Simulation summary

r2SCAN with semicore states predicts that a Ga atom (bonded to 4 O at 1.79 to 1.88 Å) in amorphous InGaZnO4 (a-InGaZnO4) (defect-free, melt-quenched sample 1) (remark: such values missed their lab check; a learned potential made the glass; the sign means little, as η is near 1) has a quadrupole interaction constant C_Q of the ⁷¹Ga nucleus of -23.1 MHz.